{"compound": "hydroxylated hexagonal La2O3(0001) (10.0 OH nm⁻²)", "system": "reaction O-H* + TaCl5 → O-TaCl4* + HCl (first ligand exchange), 1.20 nm² cell", "method": "r2SCAN+rVV10", "product-state bond length of the newly formed Ta–O bond [Å]": 1.74}